Computed values

F2Mg [Imma, No. 74], Cu_{Mg} center, 1 out of 8
functional: DFT-PBE
ΔE_sub: 6.31 eV